Q: What does PET-MAD-S 1.6 (machine-learned potential) give for Pd5Al6 [C2/m]?
A: The modulus of rigidity (Hill average) is 62.91 GPa, the VRH Young's modulus is 163.7 GPa, the polycrystalline Poisson's ratio ν (Hill average) is 0.301, the vL (polycrystal) is 5.619 km s⁻¹, the isotropic aggregate VS is 2.998 km s⁻¹ and the Debye characteristic temperature from elastic data is 404.6 K.

Task: estimate the DFT-PBEsol result for AgBS₂ [P2₁, No. 4].
Answer: modulus of rigidity (Hill average) 20.43 GPa, VRH Young's modulus 53.24 GPa, polycrystalline Poisson's ratio ν (Hill average) 0.303, vL (polycrystal) 4.117 km s⁻¹ and isotropic aggregate VS 2.190 km s⁻¹

Task: estimate the MACE-MPA-0 (machine-learned potential) result for Y₈TeSeS₈ [P1̄, No. 2].
Answer: modulus of rigidity (Hill average) 32.07 GPa, VRH Young's modulus 80.71 GPa, highest Γ-point phonon frequency of the simulation cell 286.4 cm-1, mixing enthalpy with respect to C2/m Y₄SeS₄ and C2/m Y₄TeS₄ 4.192 meV atom⁻¹, polycrystalline Poisson's ratio ν (Hill average) 0.259 and vL (polycrystal) 4.795 km s⁻¹

Q: What does SevenNet-0 (machine-learned potential) give for Cu3Ga3S2O4 [P-1]?
A: The modulus of rigidity (Hill average) is 26.32 GPa, the VRH Young's modulus is 71.46 GPa, the highest Γ-point phonon frequency of the simulation cell is 627.7 cm-1, the mixing enthalpy with respect to R3̄m CuGaO₂ and R3̄m CuGaS₂ is 66.68 meV atom⁻¹, the polycrystalline Poisson's ratio ν (Hill average) is 0.357 and the vL (polycrystal) is 4.649 km s⁻¹.

Q: What does DFT-HSE06 give for In₄SiCS₂ [I4̄2m, No. 121]?
A: The modulus of rigidity (Hill average) is 33.14 GPa, the VRH Young's modulus is 85.77 GPa, the mixing enthalpy with respect to P4̄m2 In₂CS and P4̄m2 In₂SiS is -1.661 meV atom⁻¹, the polycrystalline Poisson's ratio ν (Hill average) is 0.294, the vL (polycrystal) is 4.799 km s⁻¹ and the isotropic aggregate VS is 2.593 km s⁻¹.

Task: estimate the DFT-PBEsol result for Ga₂Si₂O₇ [P2₁/c, No. 14].
Answer: modulus of rigidity (Hill average) 64.34 GPa, VRH Young's modulus 163.9 GPa, polycrystalline Poisson's ratio ν (Hill average) 0.274, vL (polycrystal) 6.994 km s⁻¹ and isotropic aggregate VS 3.905 km s⁻¹

Task: estimate the DFT-r2SCAN result for Mn2Fe5Co [I4mm] (remark: doubtful).
Answer: modulus of rigidity (Hill average) 47.80 GPa, VRH Young's modulus 129.6 GPa, elastic tensor component C11 208.0 GPa, elastic tensor component C12 106.7 GPa, elastic tensor component C13 137.6 GPa and elastic tensor component C33 171.1 GPa

Q: What does DFT-PBEsol give for Mg2CdZnO4 [Cmmm]?
A: The modulus of rigidity (Hill average) is 78.97 GPa, the VRH Young's modulus is 203.7 GPa, the highest Γ-point phonon frequency of the simulation cell is 550.1 cm-1, the mixing enthalpy with respect to Cmmm Cd₃ZnO₄ and Cmmm Mg₃ZnO₄ is 56.45 meV atom⁻¹, the polycrystalline Poisson's ratio ν (Hill average) is 0.290 and the vL (polycrystal) is 6.823 km s⁻¹.